Calculated properties

[HISS] La₂CoSi (lanthanum cobalt silicide) [R3m], (112̄0) facet, 10.1 Å thick film: theoretical band gap = 0.00 eV
[r²SCAN+D3(BJ)] Hf₂N₂Se [Immm]: theoretical band gap = 2.35 eV
[HSE06] Ni₈SnAs₂ (nickel tin arsenide) [P1̄], (100) facet, 12.3 Å thick film: theoretical band gap = 0.00 eV
[SCAN] Ag₆NbSbSe₆Te₂ [R3m]: theoretical band gap = 0.81 eV
[HSE06+D3] Ca2CdI6 [C2/m]: theoretical band gap = 3.53 eV
[BLYP] BaPdSn3, (100) film, about 10 Å thick, with Pt for the outermost Pd: theoretical band gap = 0.00 eV
[HISS+SOC] Mo-Ir compound MoIr [P4/mmm]: theoretical band gap = 0.00 eV [measured: MoIr (Pmma): band gap 0 eV (a metal, no gap)]
[PBEsol] Al₅As₄Bi [I4̄]: theoretical band gap = 1.15 eV
[HSE06] Zr-Pd-In compound ZrPd₅In₄ [P4/mmm], (110) facet, 7.1 Å thick film: theoretical band gap = 0.00 eV
[HSE06] Zr-Ti-Sn compound ZrTiSn, (001) slab, thickness t ≈ 8 Å (ordered-cell indices), Ga substitution at the outermost Sn sites: theoretical band gap = 0.00 eV
[PBEsol] CuAlF₆ (copper aluminum fluoride) [R3̄]: theoretical band gap = 1.05 eV
[PBEsol] Ba₈OS₇ [P3̄m1]: theoretical band gap = 1.68 eV
[HISS] EuPdGe3 [I4mm], (100) surface, 8.9 Å film: theoretical band gap = 0.00 eV
[HSE06] TiTa₂NbC₄ (titanium tantalum niobium carbide) [P4mm], (110) facet, 4.4 Å thick film: theoretical band gap = 0.00 eV
[HSE03] V-Mo-Cr compound V₈Mo₄Cr [C2/m]: theoretical band gap = 0.00 eV
[HSE06] Au-Zn compound Au₂Zn₃ [Fdd2], (010) facet, 13.2 Å thick film: theoretical band gap = 0.00 eV